{"compound": "MgNa2O4Si", "space_group": "No. 7", "method": "HSE06", "computed VBM–CBM gap [eV]": 5.59}
{"compound": "YHI2", "space_group": "P63/mmc", "method": "r²SCAN+rVV10", "bulk elastic modulus [GPa]": 27}
{"compound": "AlCo4Fe2Pt9 (114)", "space_group": "No. 123", "method": "r²SCAN", "vacuum work function [eV]": 5.07}
{"compound": "GeTe16Zn15", "space_group": "No. 217", "method": "r²SCAN+rVV10", "net magnetization [μB/atom]": 0.00}
{"compound": "Li4O6TeZn (010)", "space_group": "No. 43", "method": "r²SCAN", "specific surface energy [J m-2]": 1.05}
{"compound": "Br8Cd2Sb4Si (10-14)", "space_group": "No. 156", "method": "r²SCAN+rVV10", "remark": "may be polar", "specific surface energy [J m-2]": 0.26}
{"compound": "Zn2Ga2S5", "space_group": "P1", "method": "r²SCAN", "ρ [g/cm³]": 3.81, "atomization energy per atom [eV per atom]": 3.47}
{"compound": "C2TaTm", "space_group": "No. 62", "method": "r²SCAN", "remark": "4f levels left out", "computed VBM–CBM gap [eV]": 0.00}
{"compound": "AgBa2InO4", "space_group": "No. 123", "method": "r²SCAN", "E_f [eV per atom]": -2.06}
{"compound": "Cu2ZnGeSe2S2", "space_group": "Pmn21", "method": "r²SCAN", "net magnetization [μB/atom]": 0.00}
{"compound": "AgCl6Cs2Nd (111)", "space_group": "No. 225", "method": "r²SCAN+rVV10", "specific surface energy [J m-2]": 0.29}
{"compound": "BiAsO4", "space_group": "I41/a", "method": "a calculation of effective masses (r²SCAN on HSE06's structure, without spin-orbit coupling)", "energy separation between the CBM and the opposite-spin conduction band edge [eV]": 0.00, "CB to CB+1 separation ΔE at the CBM k-point [eV]": 1.45, "closest approach in energy of the top valence band to the next lower band around the VBM [eV]": 0.25, "minimum eigenvalue of the hole effective-mass tensor [mₑ]": 1.17, "effective hole mass mh* along the direction of largest mass [mₑ]": 1.51, "abs(Ev↑ − Ev↓) [eV]": 0.00}
{"compound": "B2Ta3 (210)", "space_group": "No. 127", "method": "r²SCAN", "vacuum work function [eV]": 4.48}
{"compound": "ordered BiHf2.5Ti8.5O24", "space_group": "No. 3", "method": "HSE06", "computed VBM–CBM gap [eV]": 2.25}
{"compound": "ordered RuTe0.25Se1.75", "space_group": "No. 4", "method": "r²SCAN+rVV10", "cell volume per atom [Å³ per atom]": 18.1}
{"compound": "SiTe2", "space_group": "P63mc", "system": "(10-11) surface", "method": "r²SCAN+rVV10", "specific surface energy [J m-2]": 0.20}
{"compound": "S7Se2", "space_group": "No. 152", "method": "r²SCAN+rVV10", "ρ [g/cm³]": 2.55, "signed distance to the hull of all other phases (positive above) [meV per atom]": 39, "atomization energy per atom [eV per atom]": 2.95}
{"compound": "O8Sn3Ti", "space_group": "No. 25", "method": "r²SCAN", "cell volume per atom [Å³ per atom]": 11.7}
{"compound": "CdCsLaTe3", "space_group": "No. 63", "method": "r²SCAN", "E_f [eV per atom]": -1.39}
{"compound": "SbZr3 (100)", "space_group": "No. 82", "method": "r²SCAN", "specific surface energy [J m-2]": 1.64}
{"compound": "CuN2Nb", "space_group": "No. 166", "method": "r²SCAN", "cell volume per atom [Å³ per atom]": 12.4}
{"compound": "ZrCu2P2", "space_group": "I4/mmm", "system": "(105) surface", "method": "RPBE", "ΔE_H (RPBE) [eV]": -0.10, "DFT-RPBE CO adsorption energy [eV]": -0.93, "RPBE adsorption energy difference ΔE_H − ΔE_CO [eV]": 0.83}
{"compound": "HgMnPd", "space_group": "No. 9", "method": "r²SCAN", "ρ [g/cm³]": 11.83, "atomization energy per atom [eV per atom]": 2.82, "total DOS at the Fermi energy [per eV per atom]": 0.334}
{"compound": "Ca4NiO6 (11-20)", "space_group": "No. 167", "system": "NM calculation", "method": "r²SCAN", "ionization energy [eV]": 4.22}
{"compound": "AsPRu", "space_group": "No. 14", "method": "r²SCAN", "cell volume per atom [Å³ per atom]": 15.7}
{"compound": "BaCu2Si", "space_group": "P63/mmc", "system": "(10-13) surface", "method": "r²SCAN", "specific surface energy [J m-2]": 0.91}
{"compound": "sulvanite-type Cu3S4Ta", "system": "V_Cu (q = 0), Cu-rich", "method": "r²SCAN", "E_f [eV]": 1.08}
{"compound": "BiMg2HgAl5Te9", "space_group": "P1", "method": "r²SCAN+rVV10", "G [GPa]": 18, "Young's modulus [GPa]": 46}
{"compound": "Tb2Ge2O7", "space_group": "C2/m", "system": "(111) surface", "method": "r²SCAN", "specific surface energy [J m-2]": 1.23}
{"compound": "rhombohedral perovskite AlBiO3", "method": "HSE06", "computed VBM–CBM gap [eV]": 4.22}
{"compound": "Zr8Ge8Sb3AsTe4", "space_group": "Cmm2", "method": "r²SCAN", "ρ [g/cm³]": 7.37, "signed distance to the hull of all other phases (positive above) [meV per atom]": 26, "atomization energy per atom [eV per atom]": 4.78, "total DOS at the Fermi energy [per eV per atom]": 0.28}
{"compound": "Rh3SnGe2", "space_group": "P6/mmm", "method": "LDA", "bulk elastic modulus [GPa]": 185}